Simulation summary

Within r2SCAN meta-GGA, a neutral Au vacancy in MgYAu2 (P4/mmm) (32-atom cell, from the pure elements) is found to have an E_f of 1.6 eV.

Within r2SCAN+SOC, the (001) surface of Ti5Ru6Al (Immm) (19.3 Å film) is found to have a density of electronic states g(E) within roughly 0.2 eV on either side of the Fermi level of 0.371 states/eV per atom.